Relaxed structures from a DFT study of the gas-phase ligand exchange SiHCl(CH3)2 + BH3 → SiH2ClCH3 + BH2CH3

They can include metastable forms and fragments. Learned potentials proposed many of the starting structures.

The reactants' complex (1 B, 2 C, 1 Cl, 10 H and 1 Si atoms, singlet), relaxed in ωB97X-D3(BJ):
15
pbc="F F F"
C 1.592 -0.675 0.652
H 2.089 -0.818 -0.319
H 2.246 -0.091 1.317
H 1.435 -1.663 1.11
Si -0.031 0.191 0.456
H -1.387 -0.729 0.517
C -0.108 1.774 -0.498
H -1.158 2.073 -0.644
H 0.398 2.573 0.065
H 0.362 1.668 -1.486
Cl -0.575 0.724 2.406
B -1.258 -1.185 -0.675
H -1.129 -2.362 -0.482
H -2.233 -0.751 -1.224
H -0.242 -0.729 -1.195
